DFT results

At the HSE level, a Cd dopant on a Si site in zincblende SiGe (an ordered alloy, charge 0, spin 1, about C3v symmetry, nucleus: Ge with 3 Si at 2.36 to 2.38 Å and 1 Cd at 2.60 Å, with the most spin, mean of 3 alike) (remark: the ground state is unsure; probably depends on the cell's size; the isotropic part lacks core polarization) shows a smallest-magnitude principal value of the ⁷³Ge hyperfine tensor of -4.63 MHz, a ⁷³Ge hyperfine principal value A2 (ordered by magnitude) of -5.17 MHz and a ⁷³Ge A-tensor eigenvalue of largest magnitude of -24.7 MHz.

According to HSE, a pair made of the F interstitial and a single vacancy in Ge (germanium) (at the measured lattice, charge 0, spin 1/2, about Cs symmetry, nucleus: Ge with 4 Ge at 2.44 to 2.46 Å, 4.03 Å from the atom with the most spin, mean of 2 alike) (remark: sensitive to the k-mesh; the isotropic part lacks core polarization) has a smallest-magnitude principal value of the ⁷³Ge hyperfine tensor of -15.3 MHz, a ⁷³Ge hyperfine principal value A2 (ordered by magnitude) of -15.8 MHz and a ⁷³Ge A-tensor eigenvalue of largest magnitude of -20.8 MHz.

At the HSE level, a Mg dopant on a Ge site in hexagonal germanium(IV) oxide (charge +2, spin 2, about C1 symmetry, nucleus: Ge with 4 O at 1.72 to 1.82 Å, 3.42 Å from the atom with the most spin) (remark: a lower, rearranged state exists; the ground state is unsure; the isotropic part lacks core polarization) shows a smallest-magnitude principal value of the ⁷³Ge hyperfine tensor of 4.17 MHz, a ⁷³Ge hyperfine principal value A2 (ordered by magnitude) of 4.26 MHz and a ⁷³Ge A-tensor eigenvalue of largest magnitude of 4.46 MHz.